Simulation summary

Formula  Symmetry  Method  Remark  Magnetization M [Bohr magnetons per atom]
CuPS₃  P4₂/mnm, #136  DFT (r2SCAN)  -  0.0
LiAg2TiCl6  C2/m  r2SCAN+U+rVV10  the magnetic order is undecided  0.1
NaFeF₄  R3̄, #148  DFT (r2SCAN)  -  0.0
Rb₄SrAs₂  Pnma, #62  r2SCAN+rVV10  -  0.0
NaLuPd₆O₈  Pm3̄, #200  DFT (r2SCAN)  -  0.0
NiPdBi2  P-3m1  DFT (r2SCAN)  -  0.0
Co₃TeO₆  C2/c, #15  r2SCAN+U  -  0.0
Li₂FeS₂  Pc, #7  DFT (r2SCAN)  -  0.0